DFT results

crystal, system, theory, remark, forward reaction barrier [eV], activation energy of the reverse reaction [eV], E_FS − E_IS [eV]
regular silicon–nitrogen bond near the interface of nitrided SiO2 on silicon(001), "1.5 Å into the amorphous SiO2 from interface 1, total charge 0, reaction: Si-N + NH3 → Si-NH2 + H-N", DFT-HSE06, one path at one site in one model; not checked against measurements, 0.78, 0.33, 0.46